Simulation summary

SCAN run on Ga4PSb3 [Amm2] finished: theoretical electronic band gap = 0.00 eV